r2SCAN+rVV10 predicts that Ba2HfSe4 (space group No. 139) has an electron effective mass of 0.25 electron masses.
r2SCAN+rVV10 gives Rb3YCl6 (space group No. 15) an electron effective mass of 2.90 electron masses.
r2SCAN+rVV10 predicts that Na4CaSi2Te6 (space group No. 5) has an electron effective mass of 0.52 electron masses.
r2SCAN+rVV10 gives UO2(OH)2 (space group Cmce) an electron effective mass of 4.40 electron masses.
r2SCAN+U predicts that spinel CdCr2O4 (space group No. 227) has an electron effective mass of 0.57 electron masses.
r²SCAN predicts that Sr4Rh2TiO9 (space group No. 150) has an electron effective mass of 4.80 electron masses.
r²SCAN gives Li2PbCeSe4 (space group P2/m) an electron effective mass of 20.00 electron masses.
r2SCAN+rVV10 gives C6O2F4 (space group No. 14) an electron effective mass of 2.60 electron masses.
r²SCAN predicts that Ce2CdZnAs2O2 (space group No. 115) has an electron effective mass of 0.55 electron masses.
r²SCAN predicts that InZrF5 (space group No. 15) has an electron effective mass of 4.20 electron masses.
r2SCAN+rVV10 predicts that C5H12GaN (space group No. 14) has an electron effective mass of 1.70 electron masses.
r2SCAN+rVV10 gives C6H10BF4N3O2 (space group No. 4) an electron effective mass of 19.00 electron masses.
r²SCAN gives SrSnN2 (space group No. 122) an electron effective mass of 0.27 electron masses.
r2SCAN+rVV10 gives C8H8B2F4 (space group No. 14) an electron effective mass of 2.90 electron masses.
r2SCAN+rVV10 predicts that Ga2Sn2Se5 (space group Pna21) has an electron effective mass of 0.46 electron masses.
r²SCAN gives NaCaF4 (space group No. 12) an electron effective mass of 3.20 electron masses.
r2SCAN+U gives CdFe(SO4)2 (space group No. 12) an electron effective mass of 0.56 electron masses.
r2SCAN+U predicts that Co2O(PO4) (space group No. 15) has an electron effective mass of 5.80 electron masses.
r²SCAN predicts that K2Al2O3F2 (space group C2/m) has an electron effective mass of 0.51 electron masses.
r2SCAN+rVV10 predicts that Cs3SrCu2Br9 (space group No. 164) has an electron effective mass of 1.20 electron masses.
r²SCAN predicts that AcBeGaO4 (space group I-4) has an electron effective mass of 0.41 electron masses.
r2SCAN+rVV10 predicts that Ni(SCN)2 (space group No. 12) has an electron effective mass of 3.60 electron masses.
r2SCAN+rVV10 gives Rb2Y2PaSe6 (space group No. 12) an electron effective mass of 2.20 electron masses.
r2SCAN+rVV10 gives RbBr2F (space group No. 123) an electron effective mass of 0.43 electron masses.